Computed values

[HSE06 hybrid DFT] Si2N2O [Cmc21], C on N's site next to C on N's site, charge +1, spin 1/2, about C1 symmetry, nucleus: C with 3 Si at 1.84 to 1.86 Å, part of the defect, 2.68 Å from the atom with the most spin (remark: this charge is never the stable one): isotropic ¹³C hyperfine coupling a = 10.2 MHz, axial ¹³C hyperfine coupling b (A∥ = a + 2b) = 14.7 MHz, net spin on the atom (in its Voronoi cell) = 0.169 electrons, net s spin on the atom (in its PAW sphere) = 0.004 electrons, net p spin on the atom (in its PAW sphere) = 0.071 electrons